Calculated properties

## S1 Sb4 Se5 [#12]
r2SCAN meta-GGA results
volumetric mass density: 5.205 g cm⁻³
⟨dNN⟩: 2.649 Å
cell length a: 18.44 Å
b lattice parameter: 4.050 Å
lattice parameter c: 7.949 Å
interaxial angle β in the conventional cell: 100.8 degrees

## Pd2NiGa [P4/mmm]
WC results
net spin moment: 0.08 μ_B/atom

## vanadium (V) [#223]
GGA-PBEsol results
density of states N(E) averaged over approximately EF ± 0.2 eV: 1.370 states/eV per atom
G_Hill: 34.61 GPa
modulus of elasticity (Hill average): 98.07 GPa
C11: 240.7 GPa
C12: 174.3 GPa
C44: 35.59 GPa
experimental value: V (Im-3m): shear modulus = 46.4 GPa, Young's modulus = 134 GPa

## Ba2 Ir1 O6 Zn1 [#225]
SCAN+rVV10 results
net spin moment: 0.30 μ_B/atom

## Rh1 Ta5 [#65], +3% strain along [100], no Poisson relaxation
HSE06 hybrid DFT results
theoretical band gap: 0.00 eV

## Cu2 Gd1 O4 [#88]
GGA-PBEsol results
C13: 126.1 GPa
C33: 387.1 GPa
C44: 56.92 GPa
largest atomic spin magnetic moment: 6.899 μB
Poisson's ratio (Hill): 0.353
longitudinal acoustic velocity (polycrystalline average): 5.665 km s⁻¹

## CsRbBr2I4 [R-3m]
DFT-LDA results
E_f: -1.44 eV per atom

## Cs1 Mg1 Na1 Pb1 [#40], uniaxially strained by -1.5% along [001]
GGA-PBEsol results
energy difference ΔE with respect to the unstrained lattice: 0.709 meV/atom
uniaxial tensile stress (negative in compression): -0.352 GPa

## NbS2H [R3m]
r2SCAN meta-GGA results
hole eff. mass (directional harmonic avg.): 0.912 m0

## Ag1 Bi2 In2 La1 [#164]
GGA-PBEsol results
volumetric mass density: 9.255 g cm⁻³
⟨dNN⟩: 3.161 Å
cell length a: 5.221 Å
lattice parameter c: 6.797 Å
avg. NN distance at the In site (7 neighbors): 3.214 Å

## Bi1 In1 S3 Sb2 Te3 [#8], 100% unlike-species pairs, Cm ordering
r²SCAN+D3(BJ) results
strong optical absorption onset E_onset at 10 μm⁻¹: 1.206 eV
optical reflectance for 589 nm light: 51.99 %
extinction coefficient at 589 nm: 2.435
n(193 nm): 1.326
extinction coefficient at 193 nm: 1.628

## Co2 Y3 Zn1 [#123]
GAM results
E_f: -0.03 eV per atom

## Al4 In1 P1 Sb4 [#82]
SCAN+rVV10 results
cell volume per atom: 28.0 Å^3/atom

## Cd2 S1 Sn1 Te2 [#44]
r2SCAN meta-GGA results
cell volume per atom: 26.9 Å^3/atom

## Al1 As2 In1 [#156], biaxially strained by -2% in the (11-20) plane
evGW0@r²SCAN results
theoretical band gap: 1.61 eV

## Ni1 Pd1 Pt2 Se8 [#2], using the Pt2NiPdS8 cell parameters
rVV10 results
density of states N(E) averaged over approximately EF ± 0.4 eV: 0.411 states/eV per atom